DFT results

compound, space group, case, theory, result, observed
ordered WSe1.25Te0.75, P3m1, "As replacing Te (As_Te) (site 2 of 3), substitution level 1/9", SevenNet-l3i5+D3(BJ) (machine-learned potential), ΔE_sub -0.1 eV, -
ferroelectric lithium metatantalate, R3c, "(11-20) slab, 10.3 Å slab", HSE06@PBE, theoretical energy gap 5.3 eV, bulk LiTaO3 (R3c): band gap = 4.7 eV
Zn2SrBaO2S2, Amm2, -, DFT-LDA, ΔE_mix vs. Cmcm SrZnOS and Cmcm BaZnOS 6.619 meV atom⁻¹, -
Au2PdPt12, C2/m, -, EAM (force field), volume 15 A^3/atom, -